{"compound": "La6SnP2Se3", "space_group": "P-1, No. 2", "method": "r2SCAN meta-GGA", "density of states N(E) averaged over approximately E_F ± 0.4 eV [states/eV per atom]": 0.358}
{"compound": "MgLa4Zn", "space_group": "P4/mmm", "system": "neutral Mg vacancy, 24-atom cell", "method": "r²SCAN+SOC", "density of states N(E) averaged over approximately E_F ± 0.4 eV [states/eV per atom]": 1.254}
{"compound": "Ru2Cu7Al3", "space_group": "P3m1", "system": "neutral Cu vacancy (next to 4 Al, 7 Cu and 3 Ru), 36-atom cell", "method": "GGA-PBEsol", "density of states N(E) averaged over approximately E_F ± 0.4 eV [states/eV per atom]": 0.503}
{"compound": "intermetallic Y19ZrIn12", "space_group": "C2, No. 5", "method": "r²SCAN+SOC", "density of states N(E) averaged over approximately E_F ± 0.4 eV [states/eV per atom]": 0.808}
{"compound": "Pt14BiSi20 (platinum bismuth silicide)", "space_group": "P1, No. 1", "system": "widely separated impurity pair", "method": "HSE06 hybrid DFT", "density of states N(E) averaged over approximately E_F ± 0.4 eV [states/eV per atom]": 0.216}
{"compound": "intermetallic YNiZn4", "space_group": "P-6m2, No. 187", "system": "Ga-for-Zn substitution (8-fold site), Ga doping level: 8.33%", "method": "HSE06 hybrid DFT", "density of states N(E) averaged over approximately E_F ± 0.4 eV [states/eV per atom]": 0.380}
{"compound": "intermetallic TiAuAl2", "space_group": "P4/mmm, No. 123", "method": "HSE06 hybrid DFT", "density of states N(E) averaged over approximately E_F ± 0.4 eV [states/eV per atom]": 0.361}
{"compound": "SrMg4Ge3 (strontium magnesium germanide)", "space_group": "P4/mmm, No. 123", "method": "HSE06 hybrid DFT", "density of states N(E) averaged over approximately E_F ± 0.4 eV [states/eV per atom]": 0.116}
{"compound": "4Hb-TaS2", "space_group": "P63/mmc", "method": "DFT-LDA", "density of states N(E) averaged over approximately E_F ± 0.4 eV [states/eV per atom]": 0.525}
{"compound": "intermetallic MoFePt14", "space_group": "P4/mmm, No. 123", "system": "neutral Pt-site vacancy (site 4 of 5), 32 atoms/cell", "method": "HISS", "density of states N(E) averaged over approximately E_F ± 0.4 eV [states/eV per atom]": 0.504, "spin polarization P close to the Fermi level [%]": -20.65, "total magnetization of the cell [μ_B]": 15.73, "maximum atom-resolved spin moment [μ_B]": 3.894}
{"compound": "intermetallic NbIr3", "space_group": "Pm-3m, No. 221", "system": "W-for-Nb substitution, on 1 of 8 sublattice sites", "method": "HSE06 hybrid DFT", "density of states N(E) averaged over approximately E_F ± 0.4 eV [states/eV per atom]": 0.235}
{"compound": "intermetallic Mg5Zn", "space_group": "Pmmm, No. 47", "system": "Ag-for-Zn substitution, on 1 of 12 sublattice sites", "method": "HSE06 hybrid DFT", "density of states N(E) averaged over approximately E_F ± 0.4 eV [states/eV per atom]": 0.343}
{"compound": "intermetallic Pd3Cu3Sn2", "space_group": "Pmm2, No. 25", "method": "HSE12s", "density of states N(E) averaged over approximately E_F ± 0.4 eV [states/eV per atom]": 0.270}
{"compound": "Mn3GeC", "space_group": "Pm-3m, No. 221", "system": "Sn-for-Ge substitution, on 1 of 7 sublattice sites", "method": "r2SCAN meta-GGA", "density of states N(E) averaged over approximately E_F ± 0.4 eV [states/eV per atom]": 0.520, "spin polarization P close to the Fermi level [%]": -41.98, "total magnetization of the cell [μ_B]": 74.06, "maximum atom-resolved spin moment [μ_B]": 3.351}
{"compound": "ScZrSi (scandium zirconium silicide)", "space_group": "P-62m, No. 189", "system": "neutral Zr on the Si site (next to 6 Sc and 3 Zr), 27 atoms/cell", "method": "OFR2", "density of states N(E) averaged over approximately E_F ± 0.4 eV [states/eV per atom]": 0.938}
{"compound": "intermetallic InAl8", "space_group": "I4/mmm, No. 139", "method": "r²SCAN+SOC", "remark": "doubtful", "density of states N(E) averaged over approximately E_F ± 0.4 eV [states/eV per atom]": 0.417}
{"compound": "Hf3Zr2S6Te4", "space_group": "P1", "system": "neutral Te vacancy (site 3 of 4), 30-atom cell", "method": "BEEF-vdW", "density of states N(E) averaged over approximately E_F ± 0.4 eV [states/eV per atom]": 0.407}
{"compound": "Pd3Se8 (palladium selenide)", "space_group": "R-3, No. 148", "system": "Fe-for-Pd substitution, on 1 of 9 sublattice sites", "method": "HSE03", "density of states N(E) averaged over approximately E_F ± 0.4 eV [states/eV per atom]": 0.428}
{"compound": "ZrS (zirconium sulfide)", "space_group": "P4/nmm, No. 129", "system": "Li-for-Zr substitution, Li doping level: 6.25%", "method": "SCAN+rVV10", "density of states N(E) averaged over approximately E_F ± 0.4 eV [states/eV per atom]": 0.508}
{"compound": "CaYPd5Ge2 (calcium yttrium palladium germanide)", "space_group": "P4/mmm, No. 123", "method": "GGA-PBEsol", "density of states N(E) averaged over approximately E_F ± 0.4 eV [states/eV per atom]": 0.480}
{"compound": "intermetallic Ta4Cu3", "space_group": "P6/mmm, No. 191", "method": "WC", "density of states N(E) averaged over approximately E_F ± 0.4 eV [states/eV per atom]": 0.824}
{"compound": "SnSi3C2Ge2", "space_group": "Pm, No. 6", "method": "DFT-LDA", "density of states N(E) averaged over approximately E_F ± 0.4 eV [states/eV per atom]": 0.080}
{"compound": "intermetallic SrPt3", "space_group": "R-3m, No. 166", "system": "neutral Pt-site vacancy (site 2 of 3), 36 atoms/cell", "method": "HSE03", "density of states N(E) averaged over approximately E_F ± 0.4 eV [states/eV per atom]": 0.457}
{"compound": "intermetallic RhPtCu2", "space_group": "P4/mmm, No. 123", "method": "HSE06 hybrid DFT", "density of states N(E) averaged over approximately E_F ± 0.4 eV [states/eV per atom]": 0.898}